Calculated properties

- tungsten interstitial in amorphous Ta36Si14N50, relaxed from the largest voids, site-averaged: PBEsol on r2SCAN geometries (remark: not checked against measurements; a learned potential made the glass; the glass settled further at some sites) solution energy with respect to elemental bulk W 0.80 eV
- amorphous silicon oxycarbide with 9% C and no H (modelled as Si42C10O64), one HCl molecule, at one cell's lowest site, centred 3.31 Å from the nearest atom of the undisturbed glass, closest contact H to O 2.15 Å: rev-vdW-DF2 on r2SCAN+rVV10 geometries (remark: not checked against measurements; the glass is a bond-switching model; for the intact gas, which may also react with the glass) solution energy E_sol (gas-phase reference, negative = bound) -0.43 eV
- TiN (Fm-3m), Au on Ti's site, rich limits set by the pure elements or spontaneous vacancies, ignoring other compounds: PBEsol on r2SCAN geometries (remark: not checked against measurements) Au impurity formation energy in the Ti-rich limit, referenced to bulk Au 7.42 eV, Au impurity formation energy in the N-rich limit, referenced to bulk Au 4.88 eV
- Ca_i in a-C:H with 36 at.% H, net charge +1, Fermi energy at midgap, cell average over ground-state sites: r2SCAN+rVV10 on r2SCAN geometries (remark: not checked against measurements; the glass is a bond-switching model; the glass settled further in some cells; charge or spin leaves the guest in some cells) solution energy with respect to elemental bulk Ca 0.13 eV, insertion energy relative to an isolated Ca atom -2.11 eV
- a-SiCN:H with 21 at.% H (modeled as Si46N32C26H28), one H2 molecule, min.-energy site, 1 cell, d(center–nearest atom) = 2.6 Å in pristine glass, min. contact d(H···H) = 2.51 Å: r2SCAN on r2SCAN+rVV10 geometries (remark: not checked against measurements; the glass is a bond-switching model; for the intact gas, which may also react with the glass) solution energy E_sol (gas-phase reference, negative = bound) -0.06 eV
- Ta2N (P-31m), cobalt on the nitrogen site, lowest of the nonequivalent sites, elemental-reference or zero-vacancy-energy bounds for the rich limits, equilibrium with other compounds disregarded: PBEsol on r2SCAN geometries (remark: not checked against measurements) Co impurity formation energy in the Ta-rich limit, referenced to bulk Co 2.61 eV, Co impurity formation energy in the N-rich limit, referenced to bulk Co 5.78 eV
- vitreous TiSi2O6, one H2 molecule, most stable location in one simulation box, center-to-nearest-atom distance in undisturbed glass: 2.41 Å, shortest contact: H···O 2.29 Å: PBE0-D3(BJ) on r2SCAN+rVV10 geometries (remark: not checked against measurements; a learned potential made the glass) solution energy E_sol (gas-phase reference, negative = bound) -0.18 eV
- interstitial metal atom, Ga, in a-SiN:H with hydrogen concentration of 20 at.%, net charge +3, Fermi energy at midgap, cell average over ground-state sites: PBEsol on r2SCAN geometries (remark: not checked against measurements; the glass is a bond-switching model; the glass settled further in some cells; the guest binds to a flaw of the glass in some cells) solution energy with respect to elemental bulk Ga 4.40 eV, insertion energy relative to an isolated Ga atom 1.34 eV
- an extra Cu atom in amorphous La2Hf2O7, charge -1, Fermi level at mid-gap, mean over cells' lowest sites: HSE06 on r2SCAN geometries (remark: not checked against measurements; a learned potential made the glass) insertion energy relative to an isolated Cu atom 0.02 eV
- vitreous Zr2Al2O7, one He atom, most stable location in one simulation box, center-to-nearest-atom distance in undisturbed glass: 2.19 Å, shortest contact: He···O 2.30 Å: r2SCAN on r2SCAN+rVV10 geometries (remark: not checked against measurements; a learned potential made the glass) solution energy E_sol (gas-phase reference, negative = bound) 0.56 eV
- copper interstitial in amorphous MoN, relaxed from the largest voids, site-averaged: PBEsol on r2SCAN geometries (remark: not checked against measurements; a learned potential made the glass) solution energy with respect to elemental bulk Cu 0.71 eV
- Ti2N (P42/mnm), interstitial Co: optB86b-vdW on r2SCAN geometries (remark: not checked against measurements) Co defect formation energy (reference: elemental bulk Co) 2.53 eV
- ScAl3 (Pm-3m), sodium on the aluminum site: DFT (r2SCAN) (remark: not checked against measurements) heat of solution of sodium (references: bulk Na and bulk Al) 1.74 eV
- vitreous La2O3, one H2O molecule, most stable location in one simulation box, center-to-nearest-atom distance in undisturbed glass: 2.51 Å, shortest contact: H···O 1.54 Å: r2SCAN+rVV10 (remark: not checked against measurements; a learned potential made the glass; for the intact gas, which may also react with the glass) solution energy E_sol (gas-phase reference, negative = bound) -1.00 eV, solution-energy zero-point correction ΔE_ZPE 0.08 eV
- Ir (Fm-3m), oxygen interstitial defect, most favorable position, O 4-fold coordinated by Ir, with respect to O in gaseous O2: r2SCAN+rVV10 on rescaled r2SCAN geometries (remark: the same calculation in r2SCAN missed its lab check on heats of solution) E_sol (no ZPE) 2.20 eV, ΔE_sol (with r2SCAN ZPE correction) 2.27 eV
- an extra Cu atom in amorphous HfAl2O5, charge -1, Fermi level at mid-gap, mean over cells' lowest sites: PBEsol on r2SCAN geometries (remark: not checked against measurements; a learned potential made the glass; the glass settled further in some cells) solution energy with respect to elemental bulk Cu 3.15 eV, insertion energy relative to an isolated Cu atom -0.93 eV
- RuSi (Pm-3m), interstitial C, most stable site, C next to 2 Si and 4 Ru, C taken from CH4 with release of H2: DFT (r2SCAN) (remark: not checked against measurements) E_sol (no ZPE) 4.88 eV, zero-point-corrected energy of solution ΔE_sol 4.34 eV
- interstitial In atom in a-SiOₓ (x = 1.5), net charge +3, Fermi energy at midgap, cell average over ground-state sites: DFT (r2SCAN) (remark: not checked against measurements; the glass is a bond-switching model; charge or spin leaves the guest in some cells) solution energy with respect to elemental bulk In 6.08 eV, insertion energy relative to an isolated In atom 3.69 eV
- organosilicate glass (SiCOH) with CH3/Si = 1 (Si22C22O33H66 model), one HF molecule, at one cell's lowest site, centred 2.32 Å from the nearest atom of the undisturbed glass, closest contacts H to O 1.62 Å and F to H 2.47 Å: rev-vdW-DF2 on r2SCAN+rVV10 geometries (remark: not checked against measurements; the glass is a bond-switching model) solution energy E_sol (gas-phase reference, negative = bound) -0.53 eV
- a-SiC:H with 42 at.% H (modeled as Si40C44H60), one Ar atom, most stable location in one simulation box, center-to-nearest-atom distance in undisturbed glass: 2.46 Å, shortest contact: Ar···H 2.56 Å: PBE0-D3(BJ) on r2SCAN+rVV10 geometries (remark: not checked against measurements; the glass is a bond-switching model) solution energy E_sol (gas-phase reference, negative = bound) -0.11 eV
- CoSi2 (Fm-3m), lithium on the silicon site: DFT (r2SCAN) (remark: not checked against measurements) heat of solution of lithium (references: bulk Li and bulk Si) 1.60 eV
- a-SiCN:H with 39 at.% H (modeled as Si36N22C28H54), one CO2 molecule, most stable location in one simulation box, center-to-nearest-atom distance in undisturbed glass: 2.51 Å, shortest contact: O···H 2.20 Å: r2SCAN+rVV10 (remark: not checked against measurements; the glass is a bond-switching model; for the intact gas, which may also react with the glass) solution energy E_sol (gas-phase reference, negative = bound) -0.56 eV, solution-energy zero-point correction ΔE_ZPE 0.02 eV
- amorphous Si4O5N2, one He atom, at one cell's lowest site, centred 2.94 Å from the nearest atom of the undisturbed glass, closest contact He to O 2.94 Å: rev-vdW-DF2 on r2SCAN+rVV10 geometries (remark: not checked against measurements; a learned potential made the glass) solution energy E_sol (gas-phase reference, negative = bound) -0.06 eV
- vitreous HfO2, one Kr atom, most stable location in one simulation box, center-to-nearest-atom distance in undisturbed glass: 0.72 Å, shortest contact: Kr···O 2.62 Å: r2SCAN on r2SCAN+rVV10 geometries (remark: not checked against measurements; a learned potential made the glass; bonds of the glass change) solution energy E_sol (gas-phase reference, negative = bound) 2.49 eV